formula; space group; functional; remark; ΔE_mix vs. P-4m2 In₂AsSb and P-4m2 Al₂AsSb [meV atom⁻¹]
Al1 As2 In3 Sb2; Fmm2; GGA-PBE; -; 4.653
Al1 As1 In1 Sb1; Pmm2; r2SCAN+D3(BJ); doubtful: it includes the strain energy of another functional's geometry; 9.991